ABC-type thermal ALD of CoAl (A = CoCp(CO)2, B = Al(CH₃)₂Cl, C = H₂) on CoAl(110) with Al/Co termination, doses: 10 Pa for 2 s then 100 Pa for 10 s then 100 Pa for 10 s, with 5 s purges; a mean-field microkinetic model on r2SCAN+rVV10//rev-vdW-DF2 (worse than guessing on published processes) (remark: this model missed its lab check; the model has no sink for the precursor's carbon, so any that stays limits growth; the slab's lower magnetic state isn't used; no growth of CoAl; that may be false, as this functional puts deposition too far uphill; not yet steady); net number of Al atoms deposited per unit area per cycle at 200 °C: 0.00 atoms/nm²; net number of Co atoms deposited per unit area per cycle at 200 °C: 0.00 atoms/nm²
C dangling bond (backed by three Si) with added NH2 near the interface of Al2O3 on 4H-SiC(0001), distance from interface 2 1.1 Å, within 4H-SiC, (000-1) C-face in contact with Al₂O₃; HSE06 (remark: one site in one model; the site was built around H, so may be tight; a lower structure may be missing; the passivant also bonds to other atoms; its depth differs with its charge; not checked against measurements); BE relative to a free NH₂ radical (positive = bound), charge state 0 initial and final: 2.17 eV; binding energy (positive if bound) relative to a free NH2 radical (Fermi level at the VBM of 4H-SiC): 2.17 eV; binding energy (positive if bound) relative to a free NH2 radical (Fermi level at mid-gap of 4H-SiC): 1.87 eV; binding energy (positive if bound) relative to a free NH2 radical (Fermi level at the CBM of 4H-SiC): 0.30 eV
amorphous In-Ga oxide (In:Ga = 1:5), O atom (bonded to 1 In and 2 Ga at 1.79 to 2.10 Å), defect-free, quenched sample 6; r2SCAN (remark: such values missed their lab check; a learned potential made the glass); nuclear quadrupole coupling constant C_Q of ¹⁷O: 4.76 MHz; asymmetry parameter of the nuclear quadrupole interaction: 0.53
individual tungsten atom adsorbed on Ru(0001) with 1/4 ML of tungsten embedded in the first atomic layer; r2SCAN+rVV10 (remark: the added element's arrangement is assumed); shortest distance to an Ru atom at the transition state of the lowest-barrier hop: 2.24 angstrom; height above the topmost atom of the clean surface at the saddle point of the lowest-barrier hop: 1.80 angstrom; Bader charge at the transition state of the lowest-barrier hop: 0.26 e; magnitude of the adatom's Hirshfeld spin moment at the transition state of the lowest-barrier hop: 0.00 Bohr magnetons
Si–O bond cleavage in the low-k organosilicate cluster model Si(CH₃)(OH)₂–OSi(OH)₃ by HF₂⁻ with NH₄⁺ in aqueous solution, with 3 extra water molecules treated explicitly, 1 mol L⁻¹ preassembled etchant, via an associative pathway; ωB97M-V/C-PCM//B3LYP-D4 (remark: this method missed its lab check); ΔG‡(25 °C, largest rise from reactants or any earlier minimum): 61.0 kJ mol⁻¹; base-10 logarithm of the per-bond Eyring rate in s⁻¹ at 25 °C and a pre-associated etchant concentration of 1 mol L⁻¹: 2.1
α-quartz SiO₂(0001) with 9.7 geminal silanols per nm², band of the bend of OH bonded to Si (mixed with the rock of CH3 bonded to Si; the lower in wavenumber of 2 such; one mode per cell) at the reacting site after the step O-H* + SiMe3(NMe2) → O-SiMe3* + HNMe2, 1.4 nm² supercell; PBEsol (remark: not checked against measurements; the product may have lower forms; rough, from few k-points); integrated IR absorption intensity per cell, summed over both in-plane polarisations: 220 km/mol
AlAs, vacancy on the As sublattice neighboring a Be-on-Al substitution, charge -1, Cs symmetry, local vibrational mode: the 2nd highest of 3; r2SCAN; fractional contribution of the defect's beryllium atom to the kinetic energy of the mode: 0.92; fraction of the mode's kinetic energy on an As atom 2.22 Å from the defect's Be (larger fraction of 2 such atoms): 0.03; fraction of the mode's kinetic energy on an As atom 2.22 Å from the defect's Be (smaller fraction of 2 such atoms): 0.03; angle of the mode eigenvector to a ⟨110⟩ axis at the defect's beryllium atom: 2 deg
amorphous In-Ga mixed oxide with a molar In-to-Ga ratio of 2:1, O atom (bonded to 3 In at 2.09 to 2.16 Å), no defects, quench #3; r2SCAN (remark: such values missed their lab check; a learned potential made the glass); nuclear quadrupole coupling constant C_Q of ¹⁷O: 4.65 MHz; asymmetry parameter of the nuclear quadrupole interaction: 0.54
bare (0001) surface of α-Al₂O₃, reaction AlCl3(NMe3)* + 3 H* (on O) → Al vacancy holding 3 H + AlCl3(NMe3)(g) at a top Al atom (originally bonded to 3 O), surface unit cell of 1.37 nm²; r2SCAN+rVV10 (remark: not checked against measurements; a state may be metastable); energy change on desorption of the etch product: 2.35 eV
interstitial O in amorphous In-Ga-Zn oxide (In:Ga:Zn = 1:4:1), charge 0, as a peroxide ion, with O bonded to Ga at 1.94 Å, In at 2.22 Å, and O bonded to Ga at 1.93 Å, Ga at 2.27 Å; r2SCAN (remark: a learned potential made the glass); internuclear separation of the bonded O–O pair: 1.460 angstrom; wavenumber of the highest harmonic normal mode of the defect in a frozen host: 920 cm^-1; mean atoms-in-molecules (AIM) charge of that oxygen: -0.71 e
Ge(111), with one F on each top Ge atom, etch step (*Ge)2GeF2 + H2O(g) → (*Ge)GeF2(OH) + *GeH (H2O breaking the Ge-Ge back bond; once the site has reacted with 1 F2), 1.25 nm² cell; HSE06-D3(BJ)//r2SCAN+rVV10 (remark: not checked against measurements; an adsorbed atom starts beneath the surface); ΔE_ads prior to reaction (< 0 when bound): -0.48 eV; product energy minus the sum of the isolated reactant energies: 0.29 eV; reaction energy at the most favourable site found (product relative to separated reactants): 0.17 eV
lanthanum-substituted HfO₂ in the ferroelectric o-phase (Pca21) with a cation doping level of 12.5%, a compensating vacancy concentration of 3.12% of O sites and sequential dopant filling of adjacent (001) cation layers, fully relaxed (zero stress), Hf₂₈La₄O₆₂ supercell, single ferroelectric domain, Voigt axes 1 ∥ long lattice vector and 3 ∥ P counted from fluorite; PBEsol (remark: not checked against measurements; the polar phase is strongly distorted); C44: 70 GPa; C55: 65 GPa; C66: 87 GPa